First-principles data

Compound	Symmetry	Case	Functional	ΔE<sub>f</sub> [eV]
Cd<sub>2</sub>HgTe<sub>2</sub>Se	Cmc2<sub>1</sub>	neutral V<sub>Cd</sub> center, Cd-rich limit	r2SCAN+rVV10	2.5
AlCdBO<sub>4</sub>	Pnma	neutral V<sub>B</sub> center, B-rich limit	r2SCAN+rVV10	9.7